DFT results

orthorhombic SrBi2Ta2O9 [Cmc21, no. 36], Co interstitial
functional: r2SCAN
remark: a lower state may be missing
μ_Co in the PAW sphere at defect charge state q = +4: 2.07 μ_B
μ_Co in the PAW sphere at defect charge state q = +3: 1.67 μ_B